At the r²SCAN level, an O atom (bonded to 1 In, 1 Ga and 1 Zn; 1.66 Å from the defect) at interstitial H (charge +1; as a hydroxyl; nearest metals In at 2.4 Å, In at 2.7 Å, Zn at 2.8 Å, Ga at 2.8 Å and In at 2.9 Å) in InGaZnO4 with an amorphous structure (remark: such values missed their lab check; a learned potential made the glass) shows a quadrupole coupling C_Q of ¹⁷O of -3.08 MHz and a field-gradient asymmetry η of 0.68.

At the r²SCAN+rVV10 level, benzaldehyde adsorbed on hydroxylated monoclinic ZrO2(-111), with 4.5 bridging OH per nm² (coverage 0.75 per nm², intact) (remark: a bond of the surface opens) shows a deformation energy of the surface of 1.27 eV, a deformation energy of the adsorbate of 1.45 eV, an interaction energy of the deformed adsorbate and surface of -4.14 eV and a nonlocal dispersion term of the adsorption energy of -0.53 eV.

According to RPBE, interstitial O in NiSi2 (Fm-3m) (in the lowest form on its migration path) (remark: not checked against measurements) has a lowest principal value of the elastic dipole (positive if it expands the crystal) of 4.1 eV, a middle principal value of the elastic dipole (positive if it expands the crystal) of 9.3 eV and a highest principal value of the elastic dipole (positive if it expands the crystal) of 20.3 eV.

According to PBEsol, wurtzite-type Al0.75Sc0.25N with lanthanum substituted on 8.33% of the cation sites ((0001) film at +2% biaxial strain, one quasi-random Al32Sc12La4N48 cell, single domain) (remark: not checked against measurements) has a piezoelectric constant e33 of 3.01 C/m², a piezoelectric constant e31 of -0.66 C/m², a piezoelectric constant e15 of -0.31 C/m² and a piezoelectric constant e31,f of a clamped film of -2.67 C/m².

At the r²SCAN level, interstitial O at the Σ11 (113)[1-10] symmetric tilt grain boundary in L12 Al3Sc (0.9 solute atoms per nm²) (remark: not checked against measurements) shows a segregation energy from the same sort of site in bulk Al3Sc (negative if bound) (most stable site) of -1.13 eV.

At the r²SCAN+rVV10 level, a slab model of the orthorhombic Pbcn Hf0.5Zr0.5O2 (100) surface (free-standing, 6 cation layers) (indexed on a 4.9 × 5.7 × 5.2 Å cell, Hf and Zr in alternate planes, at -1.5% biaxial strain, bare) (remark: not checked against measurements; it may have no barrier to the lower form; only metastable) shows a surface energy (mean of both faces, relative to the equally strained crystal) of 2.3 J/m2, an energy relative to the bulk monoclinic (P21/c) phase without strain of 832.6 meV per cation, an energy above the lowest structure found for this film of 143 meV per cation and a magnitude of the difference between its faces' vacuum levels of 0.44 eV.

At the r²SCAN+rVV10 level, a full inhibitor layer of aniline (bound by aniline + Cl* → C6H6N* + HCl) on Cl-terminated α-cristobalite SiO2(101) (4.9 Cl/nm²) (1.63 nm² cell, 4.9 molecules per nm²) (remark: this method missed its lab check on layers' densities and losses; this layer may not form) shows a mean reaction energy per molecule of -0.03 eV and a reaction energy of putting back the most weakly held molecule of -0.12 eV.

According to HSE06 on r²SCAN geometries, an H atom (neighbours Ga at 1.61 Å (which has 3 O), Ga at 1.79 Å (4 O); nearest O at 2.48 and 2.49 Å) at an O vacancy holding one H (charge 0; as H on metal; the missing O was bonded to 2 Ga and 1 Zn; nearest metals In at 1.9 Å, Zn at 2.2 Å, Ga at 2.7 Å, In at 3.0 Å and Ga at 3.1 Å) in amorphous In-Ga-Zn oxide (In:Ga:Zn = 1:1:2) (remark: a learned potential made the glass; it may ionize in a larger cell; this form is never the stable one in HSE06) has a net s spin on the atom (in its PAW sphere) of 0.001 electrons.

According to rev-vdW-DF2 with HSE06 band edges, silicon incorporated on the sulfur sublattice in wurtzite cadmium sulfide (with the pure elements as reservoirs) (remark: not checked against measurements) has a formation energy with Fermi level in mid gap of 4.18 eV and a most stable charge with Fermi level in mid gap of 0.00 e.

At the ωB97X-D3(BJ) level, gaseous Nb(O)Me (name: methyloxoniobium) shows a Hirshfeld charge on the Nb atom of 0.64 e, a Hirshfeld charge on the O atom of -0.41 e, a Hirshfeld charge on the methyl ligand of -0.22 e, a Hirshfeld spin population on the Nb atom of 1.97, a Hirshfeld spin population on the O atom of -0.02 and a Hirshfeld spin population on the methyl ligand of 0.05.

At the HSE06//r²SCAN+rVV10 level, Si(100)-(2×1) with one OH and one H on each dimer, all OH on the same side of the dimer row, after replacing 3.4 OH per nm² by Cl (1.18 nm² cell) (remark: r2SCAN+rVV10 missed its lab check on level shifts) shows a highest occupied level of the slab's upper half (relative to vacuum) of -6.18 eV and a lowest unoccupied level of the slab's upper half (relative to vacuum) of -4.36 eV.

According to PBEsol, an anatase TiO2 supercell of 16 formula units with 1 Ca and 2 Ta substituting for Ti (lowest arrangement found, stress-free, space group P1, the ideal anatase cell's axes a ≤ b) (remark: not checked against measurements; includes local shifts around the defects) has a mean polar displacement of Ti along a of 0.002 Å, a mean polar displacement of Ti along b of 0.008 Å and a mean polar displacement of Ti along c of 0.015 Å.